Simulation summary

* amorphous SiO2 with 4.1 OH/nm², MoO2Cl2 adsorbed on a full inhibitor layer of (dimethylamino)trimethylsilane (bound by SiMe3(NMe2) + H* → SiC3H9* + C2H7N; 2.8 per nm²), surface cell area 1.45 nm²: optB88-vdW//r2SCAN+rVV10 (remark: not checked against measurements; one patch of a glass that a learned potential made; the slab has a lower form) molecular adsorption energy (negative if bound) -0.57 eV
* a-Si3N4 with 4.3 NH2/nm² and 4.3 NH/nm², benzotriazole adsorbed, surface cell area 1.16 nm²: rev-vdW-DF2//r2SCAN+rVV10 (remark: not checked against measurements; one patch of a glass that a learned potential made; the slab has a lower form) molecular adsorption energy (negative if bound) -1.03 eV
* bare a-Al2O3, (dimethylamino)trimethylsilane adsorbed, surface cell area 1.11 nm²: rev-vdW-DF2//r2SCAN+rVV10 (remark: this method missed its lab check on desorption; one patch of a glass that a learned potential made) molecular adsorption energy (negative if bound) -1.76 eV
* pristine (100) surface of TiN, RuO4 adsorbed on a full inhibitor layer of isopropanol (bound by iPrOH → C3H7O* + ½ H2; 5.0 per nm²), surface cell area 1.78 nm²: r2SCAN+rVV10 (remark: not checked against measurements) molecular adsorption energy (negative if bound) -5.04 eV
* clean Mo(110) surface, tetrakis(dimethylamido)hafnium adsorbed on a full inhibitor layer of acetic acid (bound by AcOH → C2H3O* + O* + ½ H2; 3.9 per nm²), less one molecule per cell,, surface cell area 1.54 nm²: r2SCAN+rVV10 (remark: not checked against measurements) molecular adsorption energy (negative if bound) -1.76 eV
* clean W(110) surface, H2O adsorbed on a full inhibitor layer of butanal (bound by butanal → C4H7O* + ½ H2; 4.0 per nm²), surface cell area 1.48 nm²: optB88-vdW//r2SCAN+rVV10 (remark: r2SCAN+rVV10 missed its lab check on layers' densities and losses) molecular adsorption energy (negative if bound) -0.64 eV
* bare Ru(0001), WF6 adsorbed, 1.01 nm² cell: rev-vdW-DF2//r2SCAN+rVV10 (remark: this method missed its lab check on desorption) molecular adsorption energy (negative if bound) -0.62 eV
* amorphous HfO2 with 6.7 OH/nm², dichlorobis(cyclopentadienyl)hafnium adsorbed on a full inhibitor layer of acetylacetone (enol) (bound by Hacac + OH* → C5H7O2* + H2O; 3.3 per nm²), surface cell area 1.19 nm²: r2SCAN+rVV10 (remark: not checked against measurements; one patch of a glass that a learned potential made) molecular adsorption energy (negative if bound) -0.68 eV
* clean (001) surface of C54-type TiSi2, HfCl4 adsorbed on a full inhibitor layer of trimethoxy(propyl)silane (bound by Si(nPr)(OMe)3 → SiC5H13O2* + CH3O*; 1.3 per nm²), less one molecule per cell,, surface cell area 1.57 nm²: optB88-vdW//r2SCAN+rVV10 (remark: not checked against measurements; the slab has a lower form) molecular adsorption energy (negative if bound) -3.74 eV
* clean Cu(111) surface, trichloro(cyclopentadienyl)hafnium adsorbed on a full inhibitor layer of aniline (bound by aniline → C6H6N* + ½ H2; 5.4 per nm²), less one molecule per cell,, surface cell area 1.48 nm²: rev-vdW-DF2//r2SCAN+rVV10 (remark: not checked against measurements) molecular adsorption energy (negative if bound) -0.52 eV
* monoclinic ZrO2(-111), hydroxylated (4.5 bridging OH per nm²), tricarbonyl(2,3-dimethylbutadiene)ruthenium adsorbed, surface cell area 1.33 nm²: rev-vdW-DF2//r2SCAN+rVV10 (remark: not checked against measurements) molecular adsorption energy (negative if bound) -0.74 eV
* bare Ge(100), with buckled dimers (p(2×2)), AsH3 adsorbed, 1.28 nm² cell: optB88-vdW//r2SCAN+rVV10 (remark: not checked against measurements) molecular adsorption energy (negative if bound) -0.65 eV